When CuP4Se4I (Cmce) is calculated with r2SCAN+rVV10 shifted to the HSE06 gap, the computed onset above band gap is 0.19 eV, the onset of direct absorption at 10 per μm is 3.06 eV, the direct absorption at 589 nm is 0.00 per μm and the efficiency of an ideal solar cell 0.5 μm thick by direct absorption is 9.1 %.
We ran r2SCAN shifted to the HSE06 gap on Eu2H3I (P-3m1) and found that its computed onset above band gap is 0.39 eV, its onset of direct absorption at 10 per μm is 2.22 eV, its direct absorption at 589 nm is 6.9 per μm and its efficiency of an ideal solar cell 0.5 μm thick by direct absorption is 20.0 %.